First-principles data

Q: What does r2SCAN+rVV10 on rescaled rev-vdW-DF2 geometries give for the δ-Ni$_{2}$Si(100) slab in which one Si atom 0.6 Å below the Ni-terminated surface is replaced by Ru (lattice parameters b < a < c) (remark: the same calculation in rev-vdW-DF2 missed its lab check on pure metals; reference state: metastable, as a structure with a displaced host atom lies lower)?
A: The E$_{seg}$ (vs. equivalent site 3.5 Å deep, negative when this site is preferred) is -0.34 eV.

Q: What does HSE06 on r2SCAN geometries give for Al on Zn's site at the inversion domain boundary of the type IDB* on (10-10) in ZnO (P6$_{3}$mc) (in the q = +1 charge state) (remark: not checked against measurements)?
A: The E$_{seg}$ at the site nearest the fault plane, negative for binding is 0.031 eV and the E$_{seg}$ at the most stable site near the fault, negative for binding is -0.117 eV.

Task: estimate the rev-vdW-DF2 result for the Si-terminated IrSi(011) surface with one Si atom at 2.7 Å depth replaced by As (lattice parameters b < a < c) (remark: this method missed its lab check on pure metals; reference state: a whole plane shifted sideways, so it may depend on the slab's size).
Answer: E$_{seg}$ (vs. equivalent site 4.5 Å deep, negative when this site is preferred) 0.25 eV

Q: What does PBEsol on r2SCAN geometries give for Pt on W's site at the coherent twin boundary on (112) in W (Im$\bar{3}$m) (remark: not checked against measurements)?
A: The E$_{seg}$ at the site nearest the fault plane, negative for binding is -0.629 eV and the E$_{seg}$ at the most stable site near the fault, negative for binding is -0.817 eV.

Task: estimate the DFT (r2SCAN) result for Ti on Nb's site at the coherent twin boundary on (112) in Nb (Im$\bar{3}$m) (after in-plane rigid-body translation from the ideal configuration) (remark: not checked against measurements).
Answer: E$_{seg}$ at the site nearest the fault plane, negative for binding -0.116 eV

Q: What does r2SCAN+rVV10 on rescaled rev-vdW-DF2 geometries give for substitutional Cl at the Co site 3.0 Å below the Co/Si-terminated CoSi(100) surface (Cl shifts off the site during geometry optimization) (remark: the same calculation in rev-vdW-DF2 missed its lab check on pure metals; the slab may have a lower magnetic state; reference state: metastable, as a structure with a displaced host atom lies lower)?
A: The E$_{seg}$ (vs. equivalent site 4.3 Å deep, negative when this site is preferred) is -1.42 eV.

Task: estimate the r2SCAN (VASP) result for interstitial Na at the intrinsic stacking fault on (111) in InP (F$\bar{4}$3m) (in the q = +1 charge state) (remark: not checked against measurements; uncertain by about 0.005 eV from the potential step across the fault).
Answer: minimum segregation energy over sites in the planar fault, for the side of the polar fault on which the defect has the lower energy, negative if bound to the fault -0.275 eV

Task: estimate the PBEsol on r2SCAN geometries result for Mn on Al's site at the I1 stacking fault on (0001) in AlN (P6$_{3}$mc) (in the q = -1 charge state) (remark: not checked against measurements).
Answer: dopant segregation energy at the site closest to the fault plane, taken from the side of the polar fault with the lower dopant energy, negative values meaning segregation is favored 0.090 eV and dopant segregation energy at the most favorable site near the fault, taken from the side of the polar fault with the lower dopant energy, negative values meaning segregation is favored -0.076 eV

Task: estimate the RPBE on r2SCAN geometries result for As on Cu's site at the top of the slip by 1/2[1-10] on (110) in Cu (Fm$\bar{3}$m) (remark: not checked against measurements).
Answer: E$_{seg}$ at the site nearest the fault plane, negative for binding -0.360 eV

Q: What does DFT (r2SCAN) give for Ir on Os's site at the I2 stacking fault on (0001) in Os (P6$_{3}$/mmc) (remark: not checked against measurements)?
A: The E$_{seg}$ at the site nearest the fault plane, negative for binding is -0.199 eV.

Task: estimate the r2SCAN (VASP) result for P on Si's site at the stacking fault (4,1) on (0001) in SiC (P6$_{3}$mc) (4H stacking, Zhdanov indices ordered towards the Si face, total charge +1 e) (remark: not checked against measurements; uncertain by about 0.005 eV from the potential step across the fault).
Answer: energy change on moving the guest from a bulk cubic site on its lower-energy side of the polar fault to the site nearest the fault plane (negative if bound) 0.101 eV and energy change on moving the guest from a bulk cubic site on its lower-energy side of the polar fault to the lowest-energy site near the fault (negative if bound) -0.003 eV

Q: What does r2SCAN+rVV10 on rescaled rev-vdW-DF2 geometries give for substitutional Ru at a top-layer Al site of the Al-terminated RuAl(100) surface (remark: the same calculation in rev-vdW-DF2 missed its lab check on pure metals; magnetic, but relaxed without spin; reference state: magnetic, but relaxed without spin)?
A: The E$_{seg}$ (vs. equivalent site 5.8 Å deep, negative when this site is preferred) is 0.67 eV.

Q: What does PBEsol on rescaled r2SCAN geometries (VASP) give for Zr on Ga's site at the coherent twin boundary on (111) in GaAs (F$\bar{4}$3m) (twinned by rotation, not reflection, net charge +1) (remark: not checked against measurements; uncertain by about 0.005 eV from the potential step across the fault)?
A: The dopant segregation energy at the site closest to the fault plane, taken from the side of the polar fault with the lower dopant energy, negative values meaning segregation is favored is -0.098 eV.

Q: What does PBEsol on rescaled r2SCAN geometries (VASP) give for As on Si's site at the coherent twin boundary on (111) in Si (Fd-3m) (charge +1) (remark: not checked against measurements)?
A: The E$_{seg}$ at the site nearest the fault plane, negative for binding is -0.018 eV.

Task: estimate the PBEsol on r2SCAN geometries result for As on Si's site at the stacking fault on (001) in TiSi2 (Fddd) (with a shift of 1/4[110], axes b < a < c) (remark: not checked against measurements).
Answer: E$_{seg}$ at the site nearest the fault plane, negative for binding -0.080 eV

Q: What does rev-vdW-DF2 give for P in place of one Nb atom 1.2 Å below the Si-terminated NbSi2(10-12) surface (P relaxes off the site) (remark: this method missed its lab check on pure metals; reference state: metastable, as a structure with a displaced host atom lies lower)?
A: The E$_{seg}$ (vs. equivalent site 4.1 Å deep, negative when this site is preferred) is -1.86 eV.

Task: estimate the DFT (r2SCAN) result for Cr on Au's site at the coherent twin boundary on (111) in Au (Fm$\bar{3}$m) (remark: not checked against measurements).
Answer: E$_{seg}$ at the site nearest the fault plane, negative for binding 0.032 eV and E$_{seg}$ at the most stable site near the fault, negative for binding 0.007 eV

Q: What does RPBE on r2SCAN geometries give for Cr on Ir's site at the intrinsic stacking fault on (111) in Ir (Fm$\bar{3}$m) (remark: not checked against measurements; this method finds another magnetic state)?
A: The E$_{seg}$ at the site nearest the fault plane, negative for binding is -0.161 eV.

Q: What does DFT (r2SCAN) give for La on Ag's site at the top of the slip by 1/6[11-2] on (111) in Ag (Fm$\bar{3}$m) (remark: not checked against measurements)?
A: The E$_{seg}$ at the site nearest the fault plane, negative for binding is -0.160 eV and the change in fault energy per 1% of sites, estimated for a dilute random solid solution is -5.7 mJ/m².

Q: What does HSE06 on r2SCAN geometries (VASP) give for As on Al's site at the intrinsic stacking fault on (111) in AlP (F$\bar{4}$3m) (in the q = 0 charge state) (remark: not checked against measurements)?
A: The E$_{seg}$ at the site nearest the fault plane, negative for binding is -0.139 eV.

Task: estimate the HSE06 on r2SCAN geometries result for F on S's site at the I2 stacking fault on (0001) in CdS (P6$_{3}$mc) (in the q = +1 charge state) (remark: not checked against measurements).
Answer: dopant segregation energy at the site closest to the fault plane, taken from the side of the polar fault with the lower dopant energy, negative values meaning segregation is favored 0.040 eV and dopant segregation energy at the most favorable site near the fault, taken from the side of the polar fault with the lower dopant energy, negative values meaning segregation is favored 0.000 eV

Q: What does HSE06 on r2SCAN geometries (VASP) give for Se on P's site at the antiphase boundary on (110) in GaP (F-43m) (after sliding sideways from the ideal structure, charge +1) (remark: not checked against measurements)?
A: The E$_{seg}$ at the site nearest the fault plane, negative for binding is 0.523 eV and the E$_{seg}$ at the most stable site near the fault, negative for binding is -0.010 eV.

Q: What does r2SCAN+rVV10 on rescaled rev-vdW-DF2 geometries give for substitutional Mo at a top-layer Sc site of the Sc-terminated ScSi(010) surface (axes c < a < b) (remark: the same calculation in rev-vdW-DF2 missed its lab check on pure metals; reference state: run without spin, though it may be magnetic)?
A: The E$_{seg}$ (vs. equivalent site 4.8 Å deep, negative when this site is preferred) is 0.30 eV.

Task: estimate the r2SCAN (VASP) result for Ca on Ga's site at the antiphase boundary on (110) in GaSb (F$\bar{4}$3m) (in the q = -1 charge state) (remark: not checked against measurements; at some site the defect moved away as it relaxed).
Answer: E$_{seg}$ at the site nearest the fault plane, negative for binding 0.500 eV and E$_{seg}$ at the most stable site near the fault, negative for binding -0.068 eV

Q: What does rev-vdW-DF2 give for substitutional Mg at a site 1.4 Å below the Mo(100) surface (remark: this method missed its lab check on pure metals; reference state: run without spin, though it may be magnetic)?
A: The E$_{seg}$ (vs. equivalent site 4.6 Å deep, negative when this site is preferred) is -0.22 eV.

Q: What does BEEF-vdW on rescaled rev-vdW-DF2 geometries give for I in place of one Mo atom 3.1 Å below the Si-terminated tetragonal MoSi2(112) surface (remark: the same calculation in rev-vdW-DF2 missed its lab check on pure metals; metastable, as a structure with a displaced host atom lies over 1 eV lower; reference state: metastable, as a structure with a displaced host atom lies lower)?
A: The E$_{seg}$ (vs. equivalent site 5.0 Å deep, negative when this site is preferred) is -0.94 eV.

Task: estimate the RPBE on r2SCAN geometries result for Co on Al's site at the antiphase boundary on (110) in NiAl (Pm$\bar{3}$m) (displacement vector 1/2[1$\bar{1}$1], after lateral displacement from the ideal structure) (remark: not checked against measurements).
Answer: E$_{seg}$ at the site nearest the fault plane, negative for binding -0.208 eV

Q: What does PBEsol on r2SCAN geometries give for Mg on Rh's site at the intrinsic stacking fault on (111) in Rh (Fm$\bar{3}$m) (remark: not checked against measurements)?
A: The E$_{seg}$ at the site nearest the fault plane, negative for binding is -0.193 eV.

Q: What does r2SCAN (VASP) give for Ca on In's site at the intrinsic stacking fault on (111) in InAs (F-43m) (charge -1) (remark: not checked against measurements; uncertain by about 0.005 eV from the potential step across the fault)?
A: The dopant segregation energy at the site closest to the fault plane, taken from the side of the polar fault with the lower dopant energy, negative values meaning segregation is favored is -0.072 eV.

Task: estimate the HSE06 on r2SCAN geometries result for Be on In's site at the inversion domain boundary of the type IDB* on (10-10) in InN (P6$_{3}$mc) (in the q = -1 charge state) (remark: not checked against measurements).
Answer: E$_{seg}$ at the site nearest the fault plane, negative for binding -0.148 eV

Task: estimate the RPBE on rescaled rev-vdW-DF2 geometries result for the Al-terminated θ-CuAl$_{2}$(001) surface with one Al atom at 2.3 Å depth replaced by B (B shifts off the site during geometry optimization) (remark: the same calculation in rev-vdW-DF2 missed its lab check on pure metals; metastable, as a structure with a displaced host atom lies lower; reference state: run without spin, though it may be magnetic).
Answer: E$_{seg}$ (vs. equivalent site 4.7 Å deep, negative when this site is preferred) 0.07 eV

Task: estimate the RPBE on r2SCAN geometries result for Hf on Sc's site at the antiphase boundary on (111) in Al$_{3}$Sc (Pm$\bar{3}$m) (R = 1/2[1$\bar{1}$0]) (remark: not checked against measurements).
Answer: E$_{seg}$ at the site nearest the fault plane, negative for binding -0.147 eV